DFT results

Q: What does DFT (r2SCAN) give for palladium replacing copper at the intrinsic stacking fault on the (111) plane in copper in No. 225?
A: The net atomic charge of Pd from Bader analysis, site nearest the fault plane is -0.41 e, the nearest-neighbor distance of Pd on the site nearest the fault plane is 2.568 Å, the Bader charge on Pd in the bulk-like region far from the fault is -0.41 e, the Pd nearest-neighbour distance far from the fault plane is 2.567 Å and the ΔV_rel at a site remote from the fault plane is 4.1 Å³.

Task: estimate the rev-vdW-DF2 on r²SCAN+rVV10 geometries result for the reaction Si-O + CH3OH → Si-OCH3 + H-O of one molecule with one Si-O bond in SiO2 glass (for cleavage of one 1.64 Å bond selected for a low transition-state energy, where the attacked Si has 4 O neighbors and the departing O has 2 Si neighbors, with an Si–O–Si angle of 128°) (remark: barely checked against measurements; a learned potential made the glass; probably about 0.2 eV too low, to judge by coupled cluster on molecules).
Answer: saddle-point energy (isolated molecule + pristine glass taken as zero) 0.26 eV and barrier height from the molecule's lowest-energy configuration adjacent to the bond 0.44 eV

Q: What does one-shot HSE06 on r²SCAN+rVV10 orbitals and geometries give for a free-standing (100) film of 6 cation layers cut from polar orthorhombic (Pca21) HfO2 (polar axis c, 1×2 cell, bare, doped with 2 La for Hf and 1 O vacancy per 51 Å² cell, dopants in the second cation layer) (remark: not checked against measurements; includes a move of the O vacancy to the surface)?
A: The energy of solution of lanthanum from hexagonal La2O3, forming monoclinic HfO2 is 0.459 eV per La.

Task: estimate the r²SCAN molecular dynamics result for one impact of a neutral 50 eV Ar atom on clean Si(100)-p(2×2) with buckled dimers (incident at 75° from the normal, on a line that passes 0.90 Å from Si at the top and 1.96 Å from Si 0.7 Å below the top, slab at 0 K, depths below the host's highest atom, negative above it) (remark: one trajectory, not a mean).
Answer: instantaneous projectile kinetic energy (t = 112.8 fs) 38.36 eV